First-principles data

Formula  Space group  Theory  Lowest optical phonon frequency at Γ (imaginary shown as negative) [cm^-1]
Cd2Zn3Se3Te2  Cm  PET-OMAD-S+D3(BJ) (machine-learned potential)  34.75
Cd₂Pd₅Mg  I4/mmm  PBEsol  108.4